compound  space group  system  functional  result
hexagonal PbGaTi6  P-6m2  ε_[11-20] = +2%, uniaxial  GGA-PBE  lattice constant c 4.727 Å; density ρ 6.628 g/cc; ⟨dNN⟩ 2.868 Å; distance from lead to the closest atom in its first coordination shell 2.900 Å; longest center-to-vertex distance in the Pb coordination polyhedron 2.987 Å; average transverse strain -0.782 %
Sc2InGaN4  C2  -  LDA  calculated energy gap 1.2 eV
monoclinic W2AgGdO8  C2/m  -  PBE+U  largest on-site spin moment 6.840 μB
monoclinic SnGeO4  Cc  -  GGA-PBE  calculated minimum direct energy gap 2.699 eV